DFT results

Formula, System, Theory, Average bond length for the stretching mode [Å]
"SiO₂(101) (α-cristobalite, 4.9 single silanols/nm²)", "band of the Si-O stretch of OH bonded to Si (mixed with the bend of OH bonded to Si; motion of the slab's own bonds; 5 modes per cell) at the reacting site before the step O-SiMe3* + ZrCl4 → O-ZrCl3* + SiMe3Cl (earlier: SiMe3(NMe2) binds at O-H and loses NMe2 as HNMe2), cell area 1.6 nm²", rev-vdW-DF2, 1.644